DFT results

r²SCAN+rVV10 predicts that Pb2GeS4 (P21) has a shear modulus of 14 GPa and a Young's modulus of 36 GPa. r2SCAN meta-GGA predicts that CsSnBi (Imm2) has a shear modulus of 6 GPa and a Young's modulus of 16 GPa.